First-principles data

DFT (PBEsol) gives neutral V(Y) (site 2 of 3) in Y3Sc2InN6 (P4mm, No. 99) (48-atom cell, from the pure elements) (remark: doubtful) an E_form of 8.7 eV.

OFR2 predicts that a neutral Nb-on-Si antisite (site 1 of 3) in Ta2NbSi3C6 (P3m1) (36-atom cell, from the pure elements) (remark: doubtful: it includes the strain energy of another functional's geometry) has an E_form of 0.8 eV.

MACE-MPA-0 (machine-learned potential) predicts that neutral Te(Se) (site 6 of 6) in Hf2Se3Te (P3m1, No. 156) (36-atom cell, from the pure elements) (remark: doubtful: it includes the strain energy of another functional's geometry) has an E_form of 0.9 eV.

hybrid DFT (HSE06) predicts that a neutral Al vacancy in RuAl12 (Im-3) (26-atom cell, Al-rich) (remark: doubtful: it includes the strain energy of another functional's geometry) has an E_form of 1.0 eV.

hybrid DFT (HSE06) predicts that neutral O(i) in TaNb2Rh3 (P4/mmm, No. 123) (24-atom cell, from the pure elements) (remark: doubtful: it includes the strain energy of another functional's geometry) has an E_form of -2.6 eV.

DFT (r2SCAN) gives a neutral Pd vacancy in Y2Pd2Ga (P4/mbm) (30-atom cell, from the pure elements) an E_form of 1.4 eV.

hybrid DFT (HSE06) gives neutral V(Se) in Sc4As3Se (Cmmm, No. 65) (32-atom cell, from the pure elements) (remark: doubtful: it includes the strain energy of another functional's geometry) an E_form of 4.4 eV.

SevenNet-l3i5 (machine-learned potential) gives neutral V(Fe) (site 2 of 3) in La2YFe9 (R-3m, No. 166) (36-atom cell, from the pure elements) an E_form of 1.4 eV.

PET-OMat-S (machine-learned potential) predicts that neutral Ga(Ca) in CaPt2Ga2 (P4/nmm, No. 129) (30-atom cell, from the pure elements) has an E_form of 2.5 eV.

hybrid DFT (HSE06) gives neutral V(Si) in Zr3Co4Ge2Si2 (Immm, No. 71) (33-atom cell, from the pure elements) (remark: doubtful: it includes the strain energy of another functional's geometry) an E_form of 4.6 eV.

SevenNet-l3i5 (machine-learned potential) gives neutral Y(In) in Y4In2O (I4/mmm, No. 139) (35-atom cell, from the pure elements) an E_form of 1.9 eV.

r2SCAN+rVV10 gives neutral V(O) in RaMnTeO6 (P312, No. 149) (27-atom cell, from the pure elements) (remark: doubtful: it includes the strain energy of another functional's geometry) an E_form of 3.3 eV.